dissociation of adsorbed CH3NC(CH3)NCH2 into adsorbed CH3NC(CH3)NCH and H on the Co/Si-terminated CoSi(100) surface
functional: RPBE//rev-vdW-DF2
remark: not checked against measurements
reaction energy (each species adsorbed separately): 0.52 eV

bare Mo(110), reaction Zr(NMe2)4 → C8H23N4Zr* + H* (by C-H scission; Zr(NMe2)4 = tetrakis(dimethylamido)zirconium), 1.12 nm² cell
functional: RPBE//r²SCAN+rVV10
remark: not checked against measurements
reaction energy (from the separated reactants to the adsorbed products, with the surface annealed): -0.78 eV